Computed values

Within binary-encounter-Bethe (BEB) theory on Hartree-Fock orbitals with an ωB97M-V threshold, gaseous HNO3 (name: nitric acid) (remark: not checked against measurements) is found to have an electron-impact ionization rate constant (Maxwellian EEDF, T$_e$ = 2 eV) of 2.4e-17 m³/s, an electron-impact ionization rate constant (Maxwellian EEDF, T$_e$ = 3 eV) of 3.2e-16 m³/s, an electron-impact ionization rate constant (Maxwellian EEDF, T$_e$ = 5 eV) of 3.2e-15 m³/s and an electron-impact ionization rate constant (Maxwellian EEDF, T$_e$ = 10 eV) of 2.3e-14 m³/s.

Within r²SCAN-D4//ωB97X-D3(BJ), gaseous MnMe(CO)4 (name: tetracarbonyl(methyl)manganese) (remark: not checked against measurements; a ground state's spin is unsure) is found to have an IE_ad of 8.69 eV.

gaseous HfCp(OMe)2 (name: (cyclopentadienyl)dimethoxohafnium) was studied in binary-encounter-Bethe (BEB) theory on Hartree-Fock orbitals with an ωB97M-V threshold (remark: not checked against measurements; Hartree-Fock's electronic state may differ from DFT's), where its electron-impact ionization rate constant (Maxwellian EEDF, T$_e$ = 2 eV) equals 1.9e-15 m³/s, its electron-impact ionization rate constant (Maxwellian EEDF, T$_e$ = 3 eV) equals 8.8e-15 m³/s, its electron-impact ionization rate constant (Maxwellian EEDF, T$_e$ = 5 eV) equals 4e-14 m³/s and its electron-impact ionization rate constant (Maxwellian EEDF, T$_e$ = 10 eV) equals 1.8e-13 m³/s.

W substituting for Hf at the 180° domain wall on (010) in ferroelectric orthorhombic (Pca2_1) Hf$_{0.5}$Zr$_{0.5}$O$_2$ (same tetragonal pattern in both domains, no polar-layer offset, cation species alternating by plane along [001], defect charge +2, site (0, 0, 0) of the nonpolar parent cell, wall area per defect 53 Å², wall moving by the shift-inside path (O stays within its cation tetrahedron)) was studied in LDA on r²SCAN+rVV10 geometries (remark: not checked against measurements; the wall slides freely from some places; uncorrected for its images' field, which can attract the wall), where its E$_a$ for the wall step through the defect, easier direction equals 0.398 eV, its energy barrier for the domain wall to step through the defect in the harder direction equals 0.568 eV, its maximum cumulative energy rise as the domain wall passes the defect, easier direction equals 0.615 eV and its overall migration barrier of the domain wall past the defect in the harder direction equals 0.615 eV.

An ordered alloy with P on 1 of 4 As sites in AsGa in F$\bar{4}$3m (neutral Ga$_4$As$_3$P supercell, space group P$\bar{4}$3m, uniaxial tension along [111], all other stress components relaxed) was studied in DFT (PBEsol) (remark: not checked against measurements; earlier instabilities weren't tested), where its ideal tensile strength σ$_{ideal}$ at the first Cauchy stress maximum equals 13.5 GPa, its engineering strain corresponding to the ideal tensile strength equals 16 % and its relative change in ideal tensile strength (ITS) compared with the undoped material equals 5.1 %.

The reaction MoOF4 → MoF4* + O* at a full inhibitor layer of butanethiol (bound by BuSH → C4H9S* + ½ H2; 5.9 per nm²), less one molecule per cell, on Mo (110), bare (in-plane cell area 1.54 nm², pressure of the gas 10 Pa) was studied in transition-state theory on r²SCAN+rVV10 (remark: not checked against measurements; from a constrained structure, not a true saddle; the adsorbed precursor is ionized, so this holds only at about one per cell; the inhibitors move aside, over an unknown barrier; the rate leaves out the wait in a deeper state, so may be far too fast; the top may be a constrained point on the way into the layer; with estimated vibrations), where its log10 of the net rate per site in s⁻¹ at 250 °C, ignoring competing reactions equals 4.2, its log10 of the net rate per site in s⁻¹ at 400 °C, ignoring competing reactions equals 4.2 and its log10 of the net rate per site in s⁻¹ at 550 °C, ignoring competing reactions equals 4.1.

SiI$_2$* ⟶ SiI* + I* at the Si-terminated (011) facet of PtSi (lattice constants b < a < c) was studied in RPBE//rev-vdW-DF2 (remark: the top lies below the separated reactants or products), where its energy barrier for the surface reaction from the adsorbed initial state equals -0.02 eV and its apparent activation barrier, referenced to the gas-phase reactant equals -1.38 eV.

A vacancy of Al in α-Al2O3 in R-3c (charge +1, spin 1, about C1 symmetry, nucleus: O with 3 Al at 1.87 to 1.93 Å, with the most spin, mean of 2 alike) was studied in hybrid DFT (HSE06) (remark: the state is in doubt), where its ¹⁷O principal hyperfine coupling constant (smallest in magnitude) equals 35.7 MHz, its intermediate-magnitude principal value of the ¹⁷O hyperfine tensor equals 35.9 MHz, its ¹⁷O principal hyperfine coupling constant (largest in magnitude) equals -148 MHz and its core contribution to the ¹⁷O Fermi contact term equals 51.3 MHz.